DFT results

## amorphous phase of In-Ga-Zn-O with 1:3:6 cation stoichiometry, Zn atom (neighbours O at 1.87 and 1.90 Å; nearest metal Zn at 2.90 Å; 1.74 Å from the defect) with the most spin in its sphere at an O vacancy (charge +1; the missing O was bonded to 1 Ga and 3 Zn; nearest metals Zn at 1.7 Å, Zn at 2.0 Å, Zn at 2.6 Å, Ga at 2.7 Å and Ga at 3.4 Å)
DFT-r2SCAN results
remark: a learned potential made the glass; this form is never the stable one in HSE06
s-orbital spin population in the atom's PAW sphere: 0.108 electrons
p-projected spin density integrated over the atomic PAW sphere: 0.072 electrons
d-orbital spin population in the atom's PAW sphere: -0.002 electrons

## the reaction CH2CNCH2* → CH2CN* + CH2* on Si-terminated IrSi(011) (axes b < a < c)
RPBE//rev-vdW-DF2 results
E_a from the adsorbed reactant: 0.68 eV

## fluorinated bixbyite Y2O3(111), with 9.3 F per nm², surface F atom (bonded to 4 Y; 1.6 Å below the surface's top heavy atom)
PBEsol ΔSCF on r2SCAN+rVV10 geometries results
remark: its lab check passed, but had no case like this; one of several forms of this termination
F 1s binding energy (referenced to the vacuum level, calibrated to one measured line): 690.16 eV

## reaction Al(CH3)2* → Al(CH3)* + CH3* on Al/Ni-terminated NiAl(110) precovered with 6.4 CH per nm², in-plane cell area 0.94 nm²
RPBE//rev-vdW-DF2 results
remark: the layer has a lower arrangement that the search missed
E_a from the adsorbed reactant: 0.44 eV
coverage-induced shift of the transition-state energy from its clean-surface value, both relative to the gas phase: -0.21 eV